First-principles data

Q: What does HSE06 hybrid DFT give for BaSrNi<sub>2</sub>Zn<sub>2</sub>Si<sub>4</sub> [C222, #21]?
A: The formation energy is -0.3 eV per atom.